- HgGeSe (P21/m, #11), (010) facet, 7.9 Å thick film: DFT (LDA) calculated band gap 0.5 eV
- Cs2GeSeTe (P21/m), (010) surface, 4.4 Å film: DFT-HSE06 calculated smallest direct gap 1.754 eV
- Y3PSb2 (I4/mmm): DFT-PBEsol lowest optical phonon at the zone centre (negative if imaginary) 56.10 cm⁻¹
- Bi2Sb2S3 (R-3m), neutral Bi-on-Sb antisite, 28-atom cell: HSE06+D3(BJ) calculated gap between filled and empty levels 0.021 eV
- YCo2Zn (R3m, #160), (11-20) facet, 8.0 Å thick film: DFT-HSE06 calculated band gap 0.0 eV
- HgGeS (P3m1, #156), (11-20) facet, 7.1 Å thick film: r²SCAN+SOC electron affinity 4.3 eV
- FePt8, (100)-cut slab, slab thickness ca. 8 Å, Miller indices {110} in the underlying cubic lattice, Pd substitution at the outermost Pt positions: DFT-HSE06 density of states within about 0.2 eV of the Fermi level 0.447 states/eV per atom, spin polarisation near the Fermi level -7.96 %, largest spin moment on one atom 3.823 μB
- NbNi2 (I4/mmm, #139), (001) facet, 11.7 Å thick film: DFT-r2SCAN work function 5.1 eV
- LaYCu2Si2 (P-3m1), (11-20) surface, 8.3 Å film: r²SCAN+D3(BJ)-ATM (remark: doubtful: the cells may differ in a second way, such as a distortion that only some of them made, so their differences needn't come from the stated change) surface energy 1.7 J/m2
- LaY4Al5 (P4/mmm, #123), neutral yttrium monovacancy (V_Y) (site 1 of 2), 40 atoms/cell: DFT-PBEsol density of states within about 0.4 eV of the Fermi level 0.572 states/eV per atom
- HfS2, 2D slab: MGGAC electron affinity 5.2 eV
- MgLa2 (Cmcm), (001) surface, 5.7 Å film: DFT-HSE06 (remark: doubtful: the cells may differ in a second way, such as a distortion that only some of them made, so their differences needn't come from the stated change) work function 3.2 eV
- ZnTiO3 (Cmc21, #36), (110) facet, 11.8 Å thick film: DFT-PBEsol calculated smallest direct gap 2.779 eV; vs measured: bulk ZnTiO3 (R-3): band gap 3.06 eV
- Cs4PtO4, (010)-cut slab, approximately 13 Å thick, indexed in the ordered unit cell, with S on the outermost O sites: DFT-r2SCAN electron affinity 3.7 eV
- InGaTe3 (P21/c, #14): DFT-HSE06 calculated band gap 1.4 eV
- Na2Li2SrP2 (R-3m), (11-20) surface, 11.1 Å film: r²SCAN+D3(BJ)-ATM electron affinity 2.3 eV
- VRuMo2O10 (P4, #75): DFT-PBEsol lattice constant a 6.798 Å, lattice constant c 3.792 Å
- NaBaNb2O6 (Cmmm), neutral Nb interstitial, 30-atom cell: DFT (LDA) density of states within about 0.4 eV of the Fermi level 0.272 states/eV per atom
- RbC2O2 (P-1), N substituting for C, 1 in 12: DFT (LDA) (remark: doubtful: it includes the strain energy of another functional's geometry) substitution energy 1.0 eV
- NaZnAsO4 (I-4, #82), (100) facet, 12.8 Å thick film: mBEEF calculated smallest direct gap 3.148 eV
- Na3InP2O8 (C2/m, #12): HISS calculated widest gap near the Fermi level 6.639 eV, calculated gap between filled and empty levels 6.639 eV
- YWO4 (C2/c), (010) surface, 10.9 Å film: HISS (remark: doubtful) calculated band gap 0.5 eV
- Ba2InTe4 (P21/m, #11), (100) facet, 7.8 Å thick film: DFT-r2SCAN (remark: doubtful) work function 4.6 eV
- Co2PtNi3Al6, (100)-cut slab, ~12 Å thick ({102} of the parent tetragonal lattice), outermost Co replaced by Ru: DFT-PBEsol mean distance to the nearest neighbour 2.464 Å, height between the outermost atoms 10.69 Å, distance from a replaced site to the nearest atom of the rest of the film 2.453 Å